{"formula": "α-Ge3N4", "case": "neutral N vacancy (site 2 of 4), 28-site supercell, μ_Ge at the Ge-rich limit", "xc": "DFT-PBEsol", "defect formation energy [eV]": 2.62}
{"formula": "Al4PAs3", "sg": "Amm2, orthorhombic", "case": "neutral As self-interstitial, 64-atom supercell, referenced to the pure elements", "xc": "DFT-PBEsol", "defect formation energy [eV]": 3.10}
{"formula": "Ga8Se7S", "sg": "P1, triclinic", "case": "neutral Ga vacancy (site 7 of 8), 32-atom supercell, referenced to the pure elements", "xc": "PBE+D3(BJ)", "defect formation energy [eV]": 2.29}
{"formula": "SnGe2SiO8", "sg": "P2", "case": "neutral O vacancy (site 4 of 4), 24-atom cell, from the pure elements", "xc": "DFT (LDA)", "defect formation energy [eV]": 4.45}
{"formula": "NbW2CN2", "sg": "P-6m2, hexagonal", "case": "neutral W vacancy, 24-atom supercell, referenced to the pure elements", "xc": "DFT-PBE", "remark": "doubtful: it includes the strain energy of another functional's geometry", "defect formation energy [eV]": 2.37}
{"formula": "In4Te5S", "sg": "Cm, monoclinic", "case": "neutral Te vacancy (site 2 of 3), 30-atom supercell, referenced to the pure elements", "xc": "DFT-PBEsol", "defect formation energy [eV]": 1.35}
{"formula": "Sb4Te5Se", "sg": "P1", "case": "neutral H interstitial, 30-atom cell, from the pure elements", "xc": "DFT (r2SCAN)", "remark": "doubtful: it includes the strain energy of another functional's geometry", "defect formation energy [eV]": 1.14}
{"formula": "Sc4In3N7", "sg": "C2/m", "case": "neutral Sc vacancy (site 1 of 2), 42-atom cell, from the pure elements", "xc": "DFT-PBE", "remark": "doubtful: it includes the strain energy of another functional's geometry", "defect formation energy [eV]": 9.05}
{"formula": "NiSi", "sg": "Pmmn, orthorhombic", "case": "neutral C at an interstitial site, 32-site supercell, μ_Ni at the Ni-rich limit", "xc": "RPBE", "remark": "doubtful: it includes the strain energy of another functional's geometry", "defect formation energy [eV]": 4.10}
{"formula": "MnPtFe6", "sg": "P4/mmm, tetragonal", "case": "neutral Pt vacancy, 32-atom supercell, referenced to the pure elements", "xc": "DFT (r2SCAN)", "remark": "doubtful: it includes the strain energy of another functional's geometry", "defect formation energy [eV]": 1.62}
{"formula": "FePd", "sg": "R-3m, rhombohedral", "case": "neutral Fe-on-Pd antisite defect, 32-site supercell, μ_Fe at the Fe-rich limit", "xc": "SevenNet-l3i5 (machine-learned potential)", "defect formation energy [eV]": 0.14}
{"formula": "PdSeS", "sg": "P21/c, monoclinic", "case": "neutral Pd-on-Se antisite defect, 24-atom supercell, referenced to the pure elements", "xc": "SevenNet-l3i5 (machine-learned potential)", "remark": "doubtful: it includes the strain energy of another functional's geometry", "defect formation energy [eV]": 0.66}